Simulation summary

| Compound | Space group | Theory | Result | measured |
|---|---|---|---|---|
| Be₃B₁₄ | R3m | r2SCANh | density 2.47 g/cm³ | - |
| ScTa₂N₃ | P6₃/mmc | r2SCAN | density 11.59 g/cm³; energy above competing phases 11 meV/atom; cohesive energy 7.40 eV/atom; states at Fermi level 0.025 per eV per atom | - |
| RbMn₄AsS₃ | Amm2 | r2SCAN+rVV10 | density 3.46 g/cm³; energy above competing phases 48 meV/atom; cohesive energy 3.97 eV/atom | - |
| Ca₂Mn₂ScO₇ | P1 | r2SCAN+U | density 4.39 g/cm³; energy above competing phases 55 meV/atom | - |
| DyRhBi | Pnma | r2SCAN | density 11.77 g/cm³; energy above competing phases 26 meV/atom; states at Fermi level 0.47 per eV per atom | - |
| barium fluoride | I4/mmm | PBE | density 5.59 g/cm³; energy above competing phases 260 meV/atom; cohesive energy 5.03 eV/atom | BaF2 (fluorite, Fm-3m): density 4.89 g/cm³ (single crystal), cohesive energy 5.29 eV per atom |
| TaW4SiB2 | I4/mcm | PBE | density 15.39 g/cm³; energy above competing phases 30 meV/atom; cohesive energy 7.69 eV/atom; states at Fermi level 0.51 per eV per atom | - |
| Li₃MgMn₂N₃ | Imm2 | r2SCAN+rVV10 | density 3.55 g/cm³; energy above competing phases 85 meV/atom; cohesive energy 3.72 eV/atom | - |
| ThMoTe₂O₉ | C2/c | r2SCAN | density 6.19 g/cm³; energy above competing phases -7 meV/atom; cohesive energy 5.34 eV/atom | - |
| Co3TiO5 | C2/m | r2SCAN+U | density 5.31 g/cm³; energy above competing phases 44 meV/atom | - |
| MnSeO3 | Pnma | r2SCAN+U | density 4.87 g/cm³ | - |
| MnCoPtGe | F4̄3m | r2SCAN | density 11.53 g/cm³; cohesive energy 4.74 eV/atom; states at Fermi level 0.199 per eV per atom | - |
| cubic double perovskite Sr₂MnTeO₆ | - | r2SCAN | density 5.81 g/cm³; energy above competing phases 54 meV/atom; cohesive energy 4.93 eV/atom | - |
| BaSnS₂ | P2₁/c | PBE | density 4.37 g/cm³; energy above competing phases -17 meV/atom; cohesive energy 4.12 eV/atom | density 4.6298 g/cm³ (monoclinic, from X-ray cell) |
| K₂BaGe₄ | P3m1 | r2SCAN | density 2.62 g/cm³; cohesive energy 3.00 eV/atom | - |
| EuMgAlO₄ | R3m | r2SCAN | density 5.19 g/cm³; energy above competing phases 132 meV/atom; cohesive energy 5.76 eV/atom | - |